compound & system & method & remark & result \\
\hline
ZB GaAs & silver substituting for gallium (AgGa), N↑ − N↓ equivalent to 2 μB at q = 0 and 1 μB at q = -1 & HISS + one-dimensional multiphonon theory with HSE06 coupling & from an extrapolated curve; other routes probably dominate; such values missed their lab check badly, and real capture can be far faster & direct multiphonon capture cross-section at 300 K (hole capture at charge -1) 1.2e-15 cm² \\
amorphous In-Ga-Zn oxide (In:Ga:Zn = 1:3:2) & O atom (bonded to 2 In and 1 Ga; to 2 In and 2 Ga without the defect; 3.89 Å from the defect) at an O vacancy holding one H (charge -1; as H on metal; the missing O was bonded to 2 Ga and 1 Zn; nearest metals Ga at 1.5 Å, Ga at 1.6 Å, Zn at 2.0 Å, Ga at 3.5 Å and Zn at 3.5 Å) & r²SCAN & not checked against measurements; a learned potential made the glass; metals trap two of the electrons, and in HSE06 such forms are almost never as stable as charge +1; without the cell's charged background, about 0.2 eV higher per unit of positive charge; with the core hole its sign may differ & initial-state O 1s binding-energy shift (relative to its element's mean in the defect-free film) -0.26 eV; initial-state O 1s binding-energy shift (relative to the same atom without the defect) -0.04 eV \\